DFT results

The reaction Ru(acac)2(CO)2 → Ru(acac)2(CO)* + CO (Ru(acac)2(CO)2 = bis(acetylacetonato)dicarbonylruthenium) at a full inhibitor layer of bis(dimethylamino)dimethylsilane (bound by SiMe2(NMe2)2 + H* → SiC4H12N* + C2H7N; 2.1 per nm²) on amorphous SiO2 with 4.1 OH per nm² (1.45 nm² cell, gas at 10 Pa) was studied in transition-state theory on optB88-vdW//r2SCAN+rVV10 (remark: not checked against measurements; one patch of a glass that a learned potential made; the slab has a lower form; with estimated vibrations), where its log10 of net reaction events per site per second at 150 °C, disregarding competing reactions equals -18.9, its log10 of net reaction events per site per second at 250 °C, disregarding competing reactions equals -16.0 and its log10 of net reaction events per site per second at 350 °C, disregarding competing reactions equals -14.1. Within transition-state theory on r2SCAN+rVV10, the reaction [CH3O3S]* + MoO2Cl2 → Cl* + [CH3O3S]MoO2Cl at a full inhibitor layer of methanesulfonic acid (bound by MeSO3H + NH2* → CH3SO3* + NH3; 3.4 per nm²), less one molecule per cell, on amorphous Si3N4 with 4.3 NH2 and 4.3 NH per nm² (1.16 nm² cell, gas at 10 Pa) (remark: not checked against measurements; its edge-sharing tetrahedra may be unusually reactive; one patch of a glass that a learned potential made; the slab has a lower form; with estimated vibrations) is found to have a log10 of net reaction events per site per second at 250 °C, disregarding competing reactions of -14.3, a log10 of net reaction events per site per second at 400 °C, disregarding competing reactions of -11.3 and a log10 of net reaction events per site per second at 550 °C, disregarding competing reactions of -9.4. The reaction F* + BuSH → SBu* + HF (BuSH = butanethiol) on a-HfO2 (F coverage: 6.7 nm⁻²) (1.19 nm² surface unit cell, gas-phase pressure of 10 Pa) was studied in transition-state theory on r2SCAN+rVV10 (remark: this method missed its lab check on sticking probabilities; includes a rearrangement of the surface; one patch of a glass that a learned potential made; other bonds change too; the slab has a lower form), where its log10 of net reaction events per site per second at 150 °C, disregarding competing reactions equals -7.2, its log10 of net reaction events per site per second at 250 °C, disregarding competing reactions equals -4.2, its log10 of net reaction events per site per second at 350 °C, disregarding competing reactions equals -3.3 and its log10 of net reaction events per site per second at 450 °C, disregarding competing reactions equals -2.7. The reaction [C6H15O3Si]* + Ru(EtCp)(dmpd) → dmpd* + [C6H15O3Si]Ru(EtCp)* (Ru(EtCp)(dmpd) = (2,4-dimethylpentadienyl)(ethylcyclopentadienyl)ruthenium) at a full inhibitor layer of trimethoxy(propyl)silane (bound by Si(nPr)(OMe)3 → SiC6H15O3* + ½ H2; 1.9 per nm²) on clean Ru(0001) (1.57 nm² surface unit cell, gas-phase pressure of 10 Pa) was studied in transition-state theory on r2SCAN+rVV10 (remark: not checked against measurements; from a constrained structure, not a true saddle; the final products' energy is unknown; with estimated vibrations), where its log10 of net reaction events per site per second at 150 °C, disregarding competing reactions equals -40.7, its log10 of net reaction events per site per second at 250 °C, disregarding competing reactions equals -33.1 and its log10 of net reaction events per site per second at 350 °C, disregarding competing reactions equals -28.0. The reaction HfCp(NMe2)3 → C11H22HfN3* + H* (by C-H scission; HfCp(NMe2)3 = (cyclopentadienyl)tris(dimethylamido)hafnium) at a full inhibitor layer of butanal (bound by butanal → C4H7O* + ½ H2; 4.0 per nm²), less one molecule per cell, on clean W(110) (1.48 nm² surface unit cell, gas-phase pressure of 10 Pa) was studied in transition-state theory on optB88-vdW//r2SCAN+rVV10 (remark: not checked against measurements; other bonds change too; with estimated vibrations), where its log10 of net reaction events per site per second at 150 °C, disregarding competing reactions equals -0.4, its log10 of net reaction events per site per second at 250 °C, disregarding competing reactions equals -1.7 and its log10 of net reaction events per site per second at 350 °C, disregarding competing reactions equals -2.5. The reaction Ru(chd)(CO)3 → RuC8H7O2* + H* + CO* (in which further bonds part too; Ru(chd)(CO)3 = tricarbonyl(1,3-cyclohexadiene)ruthenium) on bare Cu(111) (0.88 nm² cell, gas at 10 Pa) was studied in transition-state theory on optB88-vdW//r2SCAN+rVV10 (remark: r2SCAN+rVV10 missed its lab check on sticking probabilities; a lower, reacted state exists; assumes that the H is carried off; other bonds change too; with estimated vibrations), where its log10 of net reaction events per site per second at 150 °C, disregarding competing reactions equals -7.6, its log10 of net reaction events per site per second at 250 °C, disregarding competing reactions equals -6.2, its log10 of net reaction events per site per second at 350 °C, disregarding competing reactions equals -5.2 and its log10 of net reaction events per site per second at 450 °C, disregarding competing reactions equals -4.4. The reaction [C4H10O3P]* + Ru(tmm)(CO)3 → [C4H10O3P]Ru(tmm)(CO)2* + CO (Ru(tmm)(CO)3 = tricarbonyl(trimethylenemethane)ruthenium) at a full inhibitor layer of butylphosphonic acid (bound by BuPO3H2 + OH* → PC4H10O3* + H2O; 5.6 per nm²), less one molecule per cell, on OH-covered Cu2O(100) (5.6 bridging OH per nm²), a model for native Cu oxide (1.43 nm² surface unit cell, gas-phase pressure of 10 Pa) was studied in transition-state theory on r2SCAN+rVV10 (remark: not checked against measurements; from a constrained structure, not a true saddle; other bonds change too; the final products' energy is unknown; the reference layer relaxed to a lower form; with estimated vibrations), where its log10 of net reaction events per site per second at 150 °C, disregarding competing reactions equals -48.9, its log10 of net reaction events per site per second at 250 °C, disregarding competing reactions equals -39.8 and its log10 of net reaction events per site per second at 350 °C, disregarding competing reactions equals -33.6. Within transition-state theory on r2SCAN+rVV10, the reaction [C2H3O2]* + AlMe2(OiPr) → Me* + [C2H3O2]AlMe(OiPr)* (AlMe2(OiPr) = isopropoxodimethylaluminium) at a full inhibitor layer of acetic acid (bound by AcOH + OH* → C2H3O2* + H2O; 5.4 per nm²), less one molecule per cell, on a-Al2O3 with a surface OH coverage of 7.2 per nm² (1.11 nm² surface unit cell, gas-phase pressure of 10 Pa) (remark: not checked against measurements; an unconfirmed saddle; one patch of a glass that a learned potential made; the product can fall back, so it assumes a further step that takes 1 s; the reference layer relaxed to a lower form; the slab has a lower form; with estimated vibrations) is found to have a log10 of net reaction events per site per second at 150 °C, disregarding competing reactions of -16.0, a log10 of net reaction events per site per second at 250 °C, disregarding competing reactions of -14.2 and a log10 of net reaction events per site per second at 350 °C, disregarding competing reactions of -14.7.